Crystal, Space group, Functional, Result
Ca3SnH2, Cmcm, hybrid DFT (HSE06), theoretical least direct gap 0.55 eV
Ga5SbP4, Cm, hybrid DFT (HSE06), theoretical least direct gap 1.55 eV; density 4.51 g/cm³; energy above competing phases 39 meV/atom
monoclinic magnesium tetraphosphide (MgP4), P21/c, hybrid DFT (HSE06), theoretical least direct gap 1.33 eV
Ba3Hg2O5, P-3m1, hybrid DFT (HSE06), theoretical least direct gap 3.46 eV